DFT results

rhombohedral Ti8C5 (R-3m), +0.5% biaxial strain in the (11-20) plane by r²SCAN+D3(BJ)-ATM -> volume per atom 12.3 Å^3/atom
Mg14AlSb (P-6m2), -3.6% biaxial strain in the (10-10) plane by SevenNet-l3i5 (machine-learned potential) -> volume per atom 22.0 Å^3/atom